Calculated properties

interstitial hydrogen in amorphous indium gallium zinc oxide (In:Ga:Zn = 1:2:1), simulation cell of 171 atoms, sample ID 8, Fermi level at the conduction band bottom, energies vs. ½H2 by HSE06 (relaxed in HSE06) (remark: a learned potential made the glass; the activation energy is too high, to judge by measurements) => formation plus migration energy for long-range diffusion, from the lowest-energy site, charge state +1 0.43 eV
WSi2 (I4/mmm), 0.2 at.% excess W by r2SCAN + transition-state theory with r2SCAN vibrations (remark: this method missed its lab check on diffusion in compounds; uses lower magnetic states in which it wasn't relaxed; may not be converged with the cell's size; a lower path may exist) => E_a of the formula-unit net-transport diffusivity (not tracer) at 300 °C, ⊥ c 1.26 eV, lg(D_⊥c/(cm²/s)) for net, non-tracer transport of complete formula units, T = 100 °C -21.4, lg(D_⊥c/(cm²/s)) for net, non-tracer transport of complete formula units, T = 300 °C -15.4, lg(D_⊥c/(cm²/s)) for net, non-tracer transport of complete formula units, T = 400 °C -13.8, D_0 for net transport of whole formula units (not tracer), ⟂ c 4e-05 cm²/s, ΔV* of the net-transport diffusivity of whole formula units (not tracer), in the basal plane 0.32 atomic volumes
reaction HF + SiH3(NH2) → SiH2F(NH2) + H2 in aqueous solution, 1 mol dm⁻³ in pure water, undissociated forms, no explicit solvent by PBE0-D3(BJ)/SMD//B3LYP-D4 (remark: checked against only a few measurements; the continuum hydrates HF too weakly) => reaction Gibbs energy Δ_rG at 25 °C -112.2 kJ/mol
GaN, complex of an interstitial H atom and a Sc atom occupying a Ga lattice site, charge -1, atom: Ga with 1 H at 1.85 Å and 4 N at 1.95 to 2.02 Å, 1.9 Å from the defect by r2SCAN meta-GGA => QTAIM atomic charge of Ga in the ground state 1.63 e, change in Ga Bader charge relative to the perfect crystal 0.02 e
amorphous InGaZnO4 slab bearing 6.9 OH per square nanometer of surface, band of the Ga-O stretch of OH bonded to Ga (the lower in wavenumber of 2 such; one mode per cell) at the reacting site before the step O-H* + TiCl4 → O-TiCl3* + HCl, computational cell 1.2 nm² in area by r2SCAN+rVV10 (remark: not checked against measurements; one small patch, and a learned potential made the glass) => integrated IR absorption intensity per cell, polarised along the surface normal 27 km/mol
gas-phase ligand-exchange reaction GaHF2 + SiH4 → GaH2F + SiH3F by PW6B95-D3(BJ)//ωB97X-D3(BJ) (remark: not checked against measurements) => enthalpy change from reactants to products at 298 K -34.9 kJ/mol
adsorbate-free amorphous Al2O3, etch step *OH + *OH → *O + H2O(g) (H2O forming from OH and a neighbouring OH; once the site has reacted with 2 HCl), O site with starting neighbours H 0.97 Å, Al 1.85 Å, Al 1.88 Å, Al 2.40 Å, the 0.97 Å bond being cleaved, cell area 1.11 nm² by transition-state theory on r2SCAN+rVV10 (remark: not checked against measurements; one patch of a glass that a learned potential made; the initial surface may have a lower form; the products lie above the transition state) => barrier-crossing rate constant at 25 °C, expressed as log10(k/s⁻¹) -12.0, barrier-crossing rate constant at 250 °C, expressed as log10(k/s⁻¹) -1.1, barrier-crossing rate constant at 600 °C, expressed as log10(k/s⁻¹) 4.6
α-cristobalite SiO2(101) with 4.9 single silanols per nm², band of the antisymmetric Ga-C stretch of CH3 bonded to Ga (2 modes per cell) at the reacting site after the step Hf-O-H* + GaMe3 → Hf-O-GaMe2* + CH4 (earlier: HfCl4 binds at O-H and loses Cl as HCl, then H2O replaces the grafted group's Cl with OH, releasing HCl (three times)), 1.6 nm² cell by DFT (PBEsol) (remark: such values missed their lab check in r2SCAN+rVV10; the product may have lower forms; less sure, as it couples to atoms that were held) => ω_harm (intensity-weighted mean) 602 1/cm